Computed values

A (001)-oriented surface of Pb2SnO4 [Pbam, No. 55] (atoms: as cut, against: water) was studied in HSE06, as a correction to r2SCAN+rVV10, where its ionisation potential at the HSE06 level equals 5.73 eV and its electron affinity χ calculated with HSE06 equals 2.59 eV.
A (010)-oriented surface of Cd(OH)F [Pnma, No. 62] (against: Si) was studied in HSE06, as a correction to r2SCAN+rVV10, where its ionisation potential at the HSE06 level equals 7.68 eV and its electron affinity χ calculated with HSE06 equals 3.93 eV.
Within HSE06, with the vacuum from r2SCAN+rVV10, a (11-20)-oriented surface of 2H-LiNbS2 (against: TiO2) is found to have an ionisation potential at the HSE06 level of 4.15 eV and an electron affinity χ calculated with HSE06 of 3.01 eV.
A (100)-oriented surface of Li2MgB4C4 [P2/c, No. 13] was studied in HSE06, as a correction to r2SCAN+rVV10, where its ionisation potential at the HSE06 level equals 1.45 eV and its electron affinity χ calculated with HSE06 equals -0.46 eV.
Within HSE06, as a correction to r2SCAN+rVV10, the (0001) surface of Li2VF6 [R-3] is found to have an ionisation potential at the HSE06 level of 9.42 eV and an E_vac − E_CBM (HSE06, most stable face) of 6.12 eV.
Within HSE06, as a correction to r2SCAN+rVV10, a (100)-oriented surface of Cu2CdGeSe2S2 [C2, No. 5] is found to have an ionisation potential at the HSE06 level of 5.35 eV and an electron affinity χ calculated with HSE06 of 4.11 eV.
Within HSE06, as a correction to r2SCAN+rVV10, the (110) surface of LiAgF4 [Cmc21] is found to have an ionisation potential at the HSE06 level of 10.30 eV and an E_vac − E_CBM (HSE06, most stable face) of 6.82 eV.
Within HSE06, with the vacuum from r2SCAN+rVV10, a (011)-oriented surface of AlAsO4 [P21/c, No. 14] is found to have an ionisation potential at the HSE06 level of 9.11 eV and an E_vac − E_CBM (HSE06, most stable face) of 5.15 eV.
A (110)-oriented surface of Y2Hf2O7 [Ama2, No. 40] (against: InP) was studied in HSE06, as a correction to r2SCAN, where its ionisation potential at the HSE06 level equals 7.39 eV and its electron affinity χ calculated with HSE06 equals 1.85 eV.
A (100)-oriented surface of BaThS4 [P21, No. 4] (against: TiO2) was studied in HSE06, with the vacuum from r2SCAN+rVV10, where its ionisation potential at the HSE06 level equals 5.68 eV and its electron affinity χ calculated with HSE06 equals 3.94 eV.
Within HSE06, as a correction to r2SCAN+rVV10, a (110)-oriented surface of FeHfTe [F-43m, No. 216] (atoms: as cut) is found to have an ionisation potential at the HSE06 level of 4.21 eV and an electron affinity χ calculated with HSE06 of 2.38 eV.
The (010) surface of LaBi5O9 [Cm] was studied in HSE06, as a correction to r2SCAN+rVV10 (remark: a learned potential puts a cut that couldn't be used 0.21 J/m² lower; the crystal distorts in a learned potential), where its ionisation potential at the HSE06 level equals 5.00 eV and its E_vac − E_CBM (HSE06, most stable face) equals 2.87 eV.
Within HSE06, with the vacuum from r2SCAN, a (0001)-oriented surface of Ba2SnB6O12 [R-3, No. 148] is found to have an ionisation potential at the HSE06 level of 5.14 eV and an electron affinity χ calculated with HSE06 of 0.66 eV.
A (10-11)-oriented surface of NbO2F [P3121, No. 152] was studied in HSE06, with the vacuum from r2SCAN+rVV10, where its ionisation potential at the HSE06 level equals 9.89 eV and its E_vac − E_CBM (HSE06, most stable face) equals 5.88 eV.
A (10-14)-oriented surface of calcite-type InBO3 (atoms: relaxed in HSE06, against: InP) was studied in HSE06, as a correction to r2SCAN+rVV10, where its ionisation potential at the HSE06 level equals 8.49 eV and its electron affinity χ calculated with HSE06 equals 3.70 eV.
A (101)-oriented surface of Li2ZnSiSe4 [I-42m, No. 121] (against: water) was studied in HSE06, as a correction to r2SCAN+rVV10 (remark: about 1.9 eV less on a face of like energy), where its ionisation potential at the HSE06 level equals 6.41 eV and its electron affinity χ calculated with HSE06 equals 3.54 eV.
Within HSE06, as a correction to r2SCAN+rVV10, a (010)-oriented surface of ScVO4 [P2/c, No. 13] is found to have an ionisation potential at the HSE06 level of 8.61 eV and an E_vac − E_CBM (HSE06, most stable face) of 5.24 eV.
A (10-1)-oriented surface of NaSrCu2ScTiS6 [P21, No. 4] (against: TiO2) was studied in HSE06, as a correction to r2SCAN, where its ionisation potential at the HSE06 level equals 4.85 eV and its electron affinity χ calculated with HSE06 equals 3.71 eV.
A (001)-oriented surface of Li2Cr2O7 [C2/m, No. 12] was studied in HSE06, as a correction to r2SCAN+rVV10, where its ionisation potential at the HSE06 level equals 9.23 eV and its E_vac − E_CBM (HSE06, most stable face) equals 5.52 eV.
A (110)-oriented surface of BaIn2SiSe2S4 [Fdd2, No. 43] was studied in HSE06, as a correction to r2SCAN+rVV10 (remark: a learned potential puts a cut that couldn't be used 0.06 J/m² lower), where its ionisation potential at the HSE06 level equals 6.87 eV and its electron affinity χ calculated with HSE06 equals 3.40 eV.
Within HSE06, as a correction to r2SCAN+rVV10, the (10-14) surface of LiDyO2 [R-3m] (against: CdTe) (remark: the crystal distorts in a learned potential; 4f levels left out) is found to have an ionisation potential at the HSE06 level of 5.67 eV and an electron affinity χ calculated with HSE06 of -0.23 eV.
The (001) surface of K3Mn2H2Cl5 [Immm] (against: CdTe) was studied in HSE06, as a correction to r2SCAN+rVV10, where its ionisation potential at the HSE06 level equals 4.74 eV and its electron affinity χ calculated with HSE06 equals 0.37 eV.
Within HSE06, as a correction to r2SCAN+rVV10, a (100)-oriented surface of VF4 [P21/c, No. 14] is found to have an ionisation potential at the HSE06 level of 10.44 eV and an E_vac − E_CBM (HSE06, most stable face) of 6.42 eV.
Within HSE06, as a correction to r2SCAN+rVV10, a (100)-oriented surface of WO2(SO4) [P21/c, No. 14] is found to have an ionisation potential at the HSE06 level of 10.38 eV and an E_vac − E_CBM (HSE06, most stable face) of 7.13 eV.
The (201) surface of LaHfTaO6 [P212121] (against: GaAs) was studied in HSE06, as a correction to r2SCAN, where its ionisation potential at the HSE06 level equals 7.14 eV and its electron affinity χ calculated with HSE06 equals 1.48 eV.
Within HSE06, as a correction to r2SCAN+rVV10, a (0001)-oriented surface of K2Bi(BO3)(CO3) [R-3m, No. 166] (against: Si) is found to have an ionisation potential at the HSE06 level of 4.78 eV and an electron affinity χ calculated with HSE06 of 0.26 eV.
Within HSE06, as a correction to r2SCAN+rVV10, a (001)-oriented surface of KBeAs [P4/nmm, No. 129] is found to have an ionisation potential at the HSE06 level of 1.16 eV and an E_vac − E_CBM (HSE06, most stable face) of -0.54 eV.
A (010)-oriented surface of La2MgSiN4 [P21/m, No. 11] was studied in HSE06, as a correction to r2SCAN+rVV10, where its ionisation potential at the HSE06 level equals 5.86 eV and its electron affinity χ calculated with HSE06 equals 3.84 eV.
The (01-3) surface of LiZn4AuSi4F30 [P1] was studied in HSE06, as a correction to r2SCAN+rVV10, where its ionisation potential at the HSE06 level equals 11.56 eV and its E_vac − E_CBM (HSE06, most stable face) equals 7.98 eV.
Within HSE06, as a correction to r2SCAN+rVV10, the (001) surface of CrSiTeO8 [P-1] is found to have an ionisation potential at the HSE06 level of 9.97 eV and an E_vac − E_CBM (HSE06, most stable face) of 6.05 eV.
A (110)-oriented surface of Cd2Si2SbAs3 [C2, No. 5] (against: TiO2) was studied in HSE06, as a correction to r2SCAN+rVV10, where its ionisation potential at the HSE06 level equals 5.14 eV and its electron affinity χ calculated with HSE06 equals 4.01 eV.
Within HSE06, as a correction to r2SCAN+rVV10, a (0001)-oriented surface of Tl2YSb4O12Cl [R-3, No. 148] (against: water) is found to have an ionisation potential at the HSE06 level of 6.49 eV and an electron affinity χ calculated with HSE06 of 4.25 eV.